Relaxed structures from a DFT study of the gas-phase abstraction Ru(acac)3 + OH → Ru(CH3C(O)CHC(CH2)O)(acac)2 + H2O; acac: acetylacetonate

They can include metastable forms and fragments. Learned potentials proposed many of the starting structures.

The products' complex (15 C, 22 H, 7 O and 1 Ru atoms, triplet), relaxed in ωB97X-D3(BJ):
45
pbc="F F F"
Ru -0.332 0.219 -0.209
C -3.431 2.975 0.876
H -4.261 2.291 0.639
H -3.348 3.69 0.044
H -3.655 3.514 1.805
C -2.154 2.173 0.964
O -1.821 1.584 -0.103
C -1.428 2.159 2.18
H -1.847 2.722 3.013
C -0.17 1.582 2.367
C 0.559 1.775 3.674
H -0.03 2.348 4.402
H 0.809 0.789 4.093
H 1.509 2.298 3.482
O 0.479 0.895 1.5
C -0.887 -1.394 -4.017
H -0.371 -1.45 -4.977
H 2.825 -0.095 -0.138
H -1.787 -1.99 -3.85
C -0.407 -0.549 -2.979
O -1.085 -0.533 -1.866
C 0.744 0.231 -3.242
H 1.205 0.115 -4.224
C 1.278 1.237 -2.398
C 2.424 2.093 -2.867
H 2.685 1.911 -3.917
H 2.167 3.153 -2.725
H 3.289 1.871 -2.22
O 0.846 1.492 -1.236
C -2.298 -2.973 1.846
H -2.565 -2.424 2.761
H -1.987 -3.993 2.105
H -3.199 -3.015 1.214
C -1.225 -2.208 1.108
O -1.523 -1.003 0.848
C -0.015 -2.86 0.783
H 0.079 -3.898 1.1
C 1.091 -2.303 0.129
C 2.339 -3.125 -0.072
H 2.235 -4.148 0.313
H 2.579 -3.158 -1.146
H 3.179 -2.626 0.437
O 1.171 -1.112 -0.333
O 3.458 0.573 0.172
H 2.875 1.167 0.663

The reactants' complex (15 C, 22 H, 7 O and 1 Ru atoms, triplet), relaxed in ωB97X-D3(BJ):
45
pbc="F F F"
Ru -0.144 0.049 0.238
C 2.865 -2.718 1.493
H 2.829 -3.747 1.873
H 3.369 -2.062 2.217
H 3.449 -2.708 0.559
C 1.496 -2.173 1.187
O 1.454 -0.916 0.975
C 0.398 -3.053 1.14
H 0.588 -4.094 1.396
C -0.956 -2.69 0.905
C -2.003 -3.77 0.97
H -1.826 -4.451 1.815
H -3.003 -3.323 1.04
H -1.933 -4.359 0.041
O -1.361 -1.534 0.605
C 1.069 -0.956 -3.743
H 0.068 -1.213 -4.121
H 1.625 -0.406 -4.513
H 1.59 -1.901 -3.523
C 0.926 -0.171 -2.463
O 0.252 -0.767 -1.555
C 1.53 1.09 -2.348
H 2.067 1.455 -3.223
C 1.563 1.906 -1.199
C 2.332 3.205 -1.237
H 3.152 3.153 -0.505
H 2.746 3.42 -2.231
H 1.667 4.025 -0.927
O 1.009 1.657 -0.083
C -1.181 2.4 3.651
H -1.551 1.621 4.334
H -0.139 2.615 3.932
H -1.788 3.308 3.768
C -1.204 1.868 2.239
O -0.533 0.809 2.058
C -1.97 2.534 1.256
H -2.504 3.431 1.567
C -2.195 2.073 -0.046
C -3.164 2.801 -0.944
H -3.578 3.702 -0.473
H -2.65 3.074 -1.879
H -3.985 2.118 -1.211
O -1.666 1.035 -0.577
O 0.788 -3.619 -1.101
H 0.505 -2.717 -1.358
